First-principles data

We ran r²SCAN+rVV10 on trigonal Cu1 Te1 (P-3m1) and found that its mass density is 6.76 g/cm^3, its atomisation energy per atom is 3.38 eV atom⁻¹ and its Fermi-level density of states is 0.525 per eV per atom. Experimentally, Cu1 Te1 (Pmmn) has a cohesive energy of 578 kJ/mol (heats of formation). Experimentally, Cu1 Te1 (orthorhombic, Pmmn) has a density of 7.09 g/cm³ (298 K).

When rhombohedral Be1 N2 W1 (R3m) is calculated with r²SCAN+rVV10, the mass density is 10.39 g/cm^3 and the atomisation energy per atom is 6.44 eV atom⁻¹.

When rhombohedral Cl6 Rb1 W1 (R-3) is calculated with r²SCAN+rVV10, the mass density is 3.81 g/cm^3, the formation energy with respect to competing phases is 9 meV atom⁻¹ and the atomisation energy per atom is 3.60 eV atom⁻¹.

We ran r²SCAN+rVV10 on NaBiS2 (Fd-3m) and found that its mass density is 5.25 g/cm^3, its formation energy with respect to competing phases is -97 meV atom⁻¹ and its atomisation energy per atom is 3.35 eV atom⁻¹.

When RaOs2B2 (I4/mmm) is calculated with r²SCAN+rVV10, the mass density is 11.05 g/cm^3, the formation energy with respect to competing phases is 59 meV atom⁻¹, the atomisation energy per atom is 6.44 eV atom⁻¹ and the Fermi-level density of states is 0.72 per eV per atom.

We ran r²SCAN+rVV10 on rhombohedral K2 Sb1 (R-3m) and found that its mass density is 2.80 g/cm^3 and its atomisation energy per atom is 2.10 eV atom⁻¹.

When Bi4TeS2 (R-3m) is calculated with rev-vdW-DF2, the mass density is 8.02 g/cm^3, the formation energy with respect to competing phases is 55 meV atom⁻¹ and the Fermi-level density of states is 0.07 per eV per atom. Experimentally, Bi4TeS2 (R-3m) has a density of 8.1 g/cm³ (joseite).

When rhombohedral Be4 C3 Tc1 (R-3m) is calculated with r2SCAN, the mass density is 4.63 g/cm^3, the atomisation energy per atom is 5.57 eV atom⁻¹ and the Fermi-level density of states is 0.151 per eV per atom.

We ran r2SCAN on Ba4Mg3Ge20 (Pm-3n) and found that its mass density is 5.22 g/cm^3, its formation energy with respect to competing phases is 23 meV atom⁻¹, its atomisation energy per atom is 3.68 eV atom⁻¹ and its Fermi-level density of states is 0.21 per eV per atom.

When orthorhombic Cu1 Lu1 Se2 (Pnma) is calculated with r²SCAN+D4, the mass density is 7.44 g/cm^3 and the formation energy with respect to competing phases is 21 meV atom⁻¹. In the lab, Cu1 Lu1 Se2 (trigonal, P-3) shows a density of 7.35 g/cm³ (X-ray).

When Li3Pd2Pt (P-62m) is calculated with r2SCAN, the mass density is 8.70 g/cm^3, the formation energy with respect to competing phases is 2 meV atom⁻¹, the atomisation energy per atom is 3.59 eV atom⁻¹ and the Fermi-level density of states is 0.37 per eV per atom.

When cubic Be1 Ga2 O4 (Fd-3m) is calculated with r2SCAN, the mass density is 5.62 g/cm^3, the formation energy with respect to competing phases is 99 meV atom⁻¹ and the atomisation energy per atom is 5.22 eV atom⁻¹.

We ran r²SCAN+rVV10 on cubic Cl4 Ge1 (I-43m) and found that its mass density is 2.14 g/cm^3, its formation energy with respect to competing phases is 33 meV atom⁻¹ and its atomisation energy per atom is 2.98 eV atom⁻¹.

When trigonal In3 P1 S3 Sn1 (P3m1) is calculated with rev-vdW-DF2, the mass density is 4.53 g/cm^3 and the formation energy with respect to competing phases is 59 meV atom⁻¹.

When orthorhombic Ge1 O4 Ti1 (P2₁2₁2) is calculated with r2SCAN, the mass density is 5.28 g/cm^3, the formation energy with respect to competing phases is 48 meV atom⁻¹ and the atomisation energy per atom is 5.85 eV atom⁻¹.

When orthorhombic Ca2 Pd1 (Pnma) is calculated with r2SCAN, the mass density is 3.81 g/cm^3, the formation energy with respect to competing phases is 28 meV atom⁻¹, the atomisation energy per atom is 3.27 eV atom⁻¹ and the Fermi-level density of states is 0.47 per eV per atom.